Simulation summary

formula	symmetry	system	functional	result
Pa₂SO₃	Pn3̄m, No. 224	-	MACE-MPA-0 (machine-learned potential)	highest Gamma-point phonon wavenumber of the calculated cell 373.8 1/cm
CaInAs	R3m, No. 160	-	DFT-PBEsol	highest Gamma-point phonon wavenumber of the calculated cell 214.6 1/cm
ScV3NiN5	Amm2	-	MACE-MPA-0 (machine-learned potential)	highest Gamma-point phonon wavenumber of the calculated cell 779.5 1/cm
GeHf4SnN8	Pm	-	PET-OMat-S+D3(BJ) (machine-learned potential)	highest Gamma-point phonon wavenumber of the calculated cell 841.4 1/cm
BaSrTi₂O₆	Fm3̄m, No. 225	-	DFT-PBE	highest Gamma-point phonon wavenumber of the calculated cell 749.9 1/cm
Al₂InGa₃As₆	Cm, No. 8	-	DFT-PBEsol	highest Gamma-point phonon wavenumber of the calculated cell 358.1 1/cm; formation energy referenced to the R3m phases of InGaAs₂ and AlGaAs₂ -2.228 meV per atom
Al₂MgO₄ spinel	Fd3̄m, No. 227	-	DFT-PBE	highest Gamma-point phonon wavenumber of the calculated cell 735.4 1/cm
AsI₃	R3̄, No. 148	-	PBE+D3(BJ)	highest Gamma-point phonon wavenumber of the calculated cell 198.5 1/cm
LiGaTe₂	P4̄m2, No. 115	-	PET-OMat-S (machine-learned potential)	highest Gamma-point phonon wavenumber of the calculated cell 332.5 1/cm
NaLi₃Nb₄O₁₂	C2, No. 5	-	DFT (r2SCAN)	highest Gamma-point phonon wavenumber of the calculated cell 828.8 1/cm
rocksalt YSe	Fm3̄m, No. 225	-	DFT (LDA)	highest Gamma-point phonon wavenumber of the calculated cell 220.7 1/cm
Al₃GaP₄	P4̄3m, No. 215	-	PET-MAD-S 1.6 (machine-learned potential)	highest Gamma-point phonon wavenumber of the calculated cell 430.5 1/cm; formation energy referenced to the F4̄3m phases of AlP and GaP 0.633 meV per atom
zincblende AgCl	-	-	GFN1-xTB (tight binding)	highest Gamma-point phonon wavenumber of the calculated cell 222.3 1/cm
Pb₂Sn₂SeS₃	Fmm2, No. 42	-	PET-OMAD-S (machine-learned potential)	highest Gamma-point phonon wavenumber of the calculated cell 202.7 1/cm
Sn₃PbS₄	Pm3̄m, No. 221	-	DFT (r2SCAN)	highest Gamma-point phonon wavenumber of the calculated cell 134.3 1/cm
AsF5	I4/m	-	PBE+D3(BJ)	highest Gamma-point phonon wavenumber of the calculated cell 745.8 1/cm
Al₄SnGeSi₂O₁₄	Cm, No. 8	-	MACE-MPA-0 (machine-learned potential)	highest Gamma-point phonon wavenumber of the calculated cell 1103 1/cm
Si₂GeO₆	C2, No. 5	-	rigid-ion Morse (force field)	highest Gamma-point phonon wavenumber of the calculated cell 1049 1/cm; formation energy referenced to the P3221 phases of SiO₂ and GeO₂ 7.774 meV per atom
K₂TaNbO₆	I4mm, No. 107	-	DFT-PBEsol	highest Gamma-point phonon wavenumber of the calculated cell 901.0 1/cm
Li2GeTeO6	R3	-	DFT-PBEsol	highest Gamma-point phonon wavenumber of the calculated cell 675.5 1/cm
GaSc₃O₆	R3, No. 146	-	DFT-PBEsol	highest Gamma-point phonon wavenumber of the calculated cell 641.9 1/cm
NaLi₃F₄	Pm3̄m, No. 221	-	DFT-PBE	highest Gamma-point phonon wavenumber of the calculated cell 446.0 1/cm; formation energy referenced to the Fm3̄m phases of LiF and NaF 69.57 meV per atom
BiSb3O4Br4	-	sheet	DFT (r2SCAN)	highest Gamma-point phonon wavenumber of the calculated cell 543.5 1/cm
W₃Te₄S₂	-	two-dimensional structure	PET-OMat-S (machine-learned potential)	highest Gamma-point phonon wavenumber of the calculated cell 382.6 1/cm